* amorphous Si3N4 with NH2 and NH surface densities of 4.3 and 4.3 nm⁻², respectively, N atom (bonded to 2 C and Zr, and to Si of the surface) of intact adsorbed ZrCp(NMe2)3, surface coverage 0.86 nm⁻²: r2SCAN on r2SCAN+rVV10 geometries (remark: one small patch, and a learned potential made the glass; the surface is metastable, as it has a lower form; partly dissociated, with a bond stretched by over 18%; a bond of the surface opens) Bader atomic charge q(N) in the electronic ground state -1.52 e, final-state Bader charge of N, including the core-hole charge -1.33 e, adsorbate Bader electron gain in the core-hole state (overstates charge transfer) 0.17